A Ti atom (bonded to 4 O, and to Co of the surface) of intact adsorbed Ti(OMe)4 on uncovered (111) face of CoSi2 with a terminal silicon–cobalt–silicon trilayer (adsorbate coverage of 0.91 per nm²) was studied in PBEsol ΔSCF on r²SCAN+rVV10 geometries (remark: its lab check passed, but had no case like this; its calibration, in a metal, may not carry over; less sure for a transition metal in a compound), where its core-level Ti 2p3/2 binding energy (from the Fermi level, calibrated to one measured line) equals 455.76 eV.